Calculated properties

SnP2S6 (R3) by r2SCAN+rVV10 => rigidity modulus 17.1 GPa, modulus of elasticity 41.8 GPa, Poisson's ratio 0.22, ρ_calc 3.04 g/cm³, bulk modulus 21.1 GPa, universal elastic anisotropy index 3.8